Computed values

formula	space group	case	method	remark	effective mass of electrons [m₀]
BiSbGe2O7	C2	-	revTPSS	-	0.52
BaSrZrTiO6	F-43m	-	PBEsol	-	0.58
AlAsS4	I-4	-	r2SCAN+D3(BJ)-ATM	-	0.68
PbMnBr4	P2/m	-	rVV10	doubtful	2.06
CsKAgSb	Ama2	-	MS-B86bl	-	0.64
MgZn3STe3	Pm	-	PBEsol	-	0.12
strontium iodide	R-3m	2D sheet, 3 layers	r2SCAN+D3(BJ)	-	0.57
cubic spinel zinc germanate	-	-	vdW-DF-C09	-	0.22
chalcopyrite CdSiSb2	-	-	mBEEF	-	0.04
BiRhBr6	C2	sheet, 2 layers	LDA	-	1.71
MnPbTeO6	P312	-	r2SCAN+rVV10	not the ground state; doubtful	0.91
SrTeO4	P2/c	-	BEEF-vdW	-	0.55
PbMn2Br6	C2/m	-	HSE06+D3(BJ)	-	0.77
Cd4ZnTe5	I-4	-	r2SCAN	-	0.09
CaLaAgSe3	P21/m	-	OFR2	-	0.53
SrSbO3	R3	-	PBEsol+D3(BJ)	-	1.12
Cs2Li2SiO4	P-1	-	r2SCAN	-	0.52
CsTlK2S2	Pmn21	-	TASK	-	0.87
BaSeAs2O8	C2/m	-	HSE06	-	0.63
BiInSe3	Pnma	-	PBEsol	-	0.30
BeZn2S3	Imm2	-	MGGAC	doubtful	0.41
Cd2SnGeP2As2	C2	-	TASK	-	0.08
BaSrMgAs2	Cmc21	-	r2SCAN	-	0.36
ordered RbCl0.8I0.2	C2/m	-	PBEsol	-	0.39
Ra2MgF6	I4/mmm	-	PBEsol	-	0.40
Rb2KAt3	P-3m1	-	r2SCAN+SOC	-	0.28
MgCdZnSe3	P3m1	-	r2SCAN	-	0.14
Sn2PtS6	R-3	-	LDA	-	1.02
ThTlTe2Br	P21/m	-	r2SCAN	-	1.07
Zn5Se2Te3	Imm2	-	PBEsol	-	0.08
Mg4HgSeTe4	I-4	-	LDA	-	0.14
BaCaCdPAs	Cmc21	-	r2SCAN	-	0.36